Calculated properties

crystal, space group, case, method, result
YHg, Pm-3m, -, the RPA on formation and cohesion (on PBEsol's orbitals), RPA energy of formation ΔEf -0.63 eV per atom; E_coh (RPA) 2.81 eV per atom
NaF·3H2O, Imm2, -, r2SCAN+rVV10, atomic volume 8 Å^3/atom
hexagonal Os6GaB3, P-6m2, without spin polarization, r2SCAN meta-GGA, crystal density 17.45 g/cm3; cohesive energy 7.16 eV per atom; DOS(EF) 0.26 per eV per atom
rhombohedral Al2B3O6N, R3m, -, r2SCAN meta-GGA, E_form -2.5 eV per atom
rhombohedral La3Te2I2, R-3m, -, vdW-DF3-opt2, crystal density 6.03 g/cm3; energy relative to the most stable decomposition products 16 meV per atom; DOS(EF) 0.81 per eV per atom
tetragonal GdYMg2Au4, P4/mmm, -, r2SCAN meta-GGA, crystal density 10.84 g/cm3; cohesive energy 3.94 eV per atom; DOS(EF) 0.50 per eV per atom
Cs2AgMoCl6, Fm-3m, -, r2SCAN+U+rVV10, net magnetic moment μ 0.0 μ_B/atom
Pd3TlH, Pm-3m, -, r2SCAN meta-GGA, calculated E_gap 0.0 eV